Calculated properties

| Compound | Space group | System | experiment | Theory | Remark | Result |
|---|---|---|---|---|---|---|
| orthorhombic lanthanum disulphide | - | - | LaS2 (phase not stated): formation enthalpy = -148.3 kcal/mol (298 K) | r²SCAN | - | ΔEf -2.15 eV atom⁻¹ |
| In8Sn3Sr3 | Immm | - | - | r2SCAN+rVV10 | - | net magnetization 0.00 μB/atom |
| CaSn5Sr2 | Cmcm | - | - | r²SCAN | - | ΔEf -0.60 eV atom⁻¹ |
| Ca3NiSn3 | C2/m | - | - | r2SCAN+rVV10 | - | ΔEf -0.66 eV atom⁻¹ |
| BFeMgO4 | Pnma | - | - | r2SCAN+U | - | density 3.81 g/cm^3; energy relative to competing phases 8 meV atom⁻¹ |
| hexagonal gadolinium indate | - | - | - | HSE | without scattering by spins | lattice contribution to the a-axis thermal conductivity at 300 K (HSE06 + BTE) 10.79 W m⁻¹ K⁻¹; lattice thermal conductivity along the b axis at 300 K from the Boltzmann transport equation with HSE06 10.79 W m⁻¹ K⁻¹; lattice thermal conductivity along the c axis at 300 K (BTE, HSE06) 12.08 W m⁻¹ K⁻¹; average lattice thermal conductivity without isotope scattering at 300 K from the Boltzmann transport equation using HSE06 11.27 W m⁻¹ K⁻¹; BTE-calculated κ_latt in the direction of easiest heat flow at 300 K (DFT-HSE06) 12.08 W m⁻¹ K⁻¹ |
| In2OY6 | Fm-3m | wavelength: 555, thickness: 200 | - | PBEsol, from the optical spectrum | - | intraband plasma frequency 2.98 eV |
| CaGeO3 wollastonite | P-1 | - | - | r2SCANh | - | net magnetization 0.00 μB/atom |